GeNiTa (Pnma), (010) face, 5.6-Å-thick slab
functional: r²SCAN
surface energy: 2.48 J m-2

Cd2Mg3ZnS6 (Pm)
functional: HSE
computed E_gap: 3.19 eV

Al5Ir4Ti (P4/mmm), (110) face, 8.3-Å-thick slab
functional: r2SCAN+SOC
work function φ: 4.86 eV

InTi3 (Pm-3m)
functional: HSE
DOS within ~0.4 eV of EF: 0.856 states/eV per atom

BaO6V2 (C2/m), O-site F (F_O) (site 2 of 3), 1 in every 36 substituted
functional: GGA-PBEsol
total magnetization of the cell: 1 Bohr magnetons
highest spin magnetic moment among all atomic sites: 0.161 Bohr magnetons

ordered In0.375Ga0.625Te0.125Se0.875 (P3m1), Ga-site Hg (Hg_Ga) (site 3 of 5), 1 in every 15 substituted
functional: r2SCAN+rVV10
remark: doubtful
computed widest band gap in the vicinity of the Fermi level: 0.366 eV

Co3MnNi3Pt (Pmm2)
functional: GGA-PBEsol
DOS within ~0.4 eV of EF: 1.355 states/eV per atom
spin polarization around the Fermi energy: -24.08 %
highest spin magnetic moment among all atomic sites: 2.814 Bohr magnetons

InSb2Se (P-1)
functional: DFT-LDA
computed lowest direct bandgap: 0.633 eV

hexagonal Pt3U, (0001) face, 7.4-Å-thick slab
functional: PET-OMat-S (machine-learned potential)
surface energy: 1.20 J m-2

InSiS3 (P-31m)
functional: HSE06+D3
V/N: 22.2 Å³/atom

CGe4Si9 (Cm), neutral Ge vacancy defect (Vac_Ge) (next to 1 Ge and 3 Si), supercell of 28 atoms
functional: AM05
remark: doubtful: a label or description may not fit the structure that was computed
DOS within ~0.4 eV of EF: 0.206 states/eV per atom

Br6Cs2Tc (Fm-3m)
functional: r²SCAN
V/N: 34.2 Å³/atom

CrRu (Pm-3m)
functional: GGA-PBEsol
unit cell dimension a: 2.943 angstrom
density ρ: 9.969 g cm⁻³
average nearest-neighbor distance: 2.549 angstrom
Cr–neighbour distance averaged over the 8 closest atoms: 2.549 angstrom

GeTe2Y3 (C2/m), Y-site Hf (Hf_Y) (site 2 of 2), 1 in every 18 substituted
functional: rev-vdW-DF2
remark: doubtful: it includes the strain energy of another functional's geometry
ΔE_sub: 1.85 eV

Ag3BaY2, (110) slab, approximately 8 Å thick, indexed in the unit cell of the ordered structure
functional: HSE
work function φ: 2.80 eV

Rb2NiH4 (I4/mmm), (100) surface, 14.6 Å film
functional: HSE
surface energy: 0.24 J m-2

NiTi (Pnma), (100) face, 10.2-Å-thick slab
functional: r²SCAN
DOS within ~0.2 eV of EF: 0.911 states/eV per atom

KO3Ta (Pm-3m), Ta-site Co (Co_Ta), 1 in every 8 substituted
functional: PBEsol+SOC
remark: doubtful: the moment doesn't fit the electron count, so bands are partly filled on this k-mesh
total magnetization of the cell: 3.09 Bohr magnetons
highest spin magnetic moment among all atomic sites: 1.822 Bohr magnetons
max. abs. orbital moment on a single atom: 0.076 Bohr magnetons

double perovskite InO6ReSr2
functional: r²SCAN
V/N: 13.2 Å³/atom

InGaWO6 (P-421m), (100) surface, 7.0 Å film
functional: mBEEF
remark: doubtful: it includes the strain energy of another functional's geometry
surface energy: 0.82 J m-2

FeTi4 (I4/m), (100) face, 3.5-Å-thick slab
functional: DFT-LDA
computed E_gap: 0.00 eV

Co2Nb (P6_3/mmc)
functional: HSE
computed E_gap: 0.00 eV
lab value: Co2Nb (MgCu2 type, Fd-3m): band gap = 0 eV (a metal, no gap)

CrS7Sb3Se (R3m)
functional: revTPSS
remark: doubtful: it includes the strain energy of another functional's geometry
formation enthalpy: -0.31 eV atom⁻¹

AgLaMg (P-62m)
functional: WC
DOS within ~0.4 eV of EF: 0.988 states/eV per atom